First-principles data

We ran rev-vdW-DF2 on the band of the bend of OH bonded to Si (mixed with the Si-O stretch of OH bonded to Si; the higher in wavenumber of 2 such; one mode per cell) at the reacting site after the step O-SiMe3* + ZrCl4 → O-ZrCl3* + SiMe3Cl (earlier: SiMe3(NMe2) binds at O-H and loses NMe2 as HNMe2) on (101)-oriented alpha-cristobalite SiO2 with 4.9 Q3 Si-OH surface sites per nm² (1.6 nm² supercell) (remark: not checked against measurements; the product may have lower forms) and found that its surface-normal component of the infrared intensity per cell is 35 km/mol.